Q: What does DFT-r2SCAN give for LaOsIrSi2 (space group P4/nmm)?
A: The formation enthalpy is -0.94 eV per atom.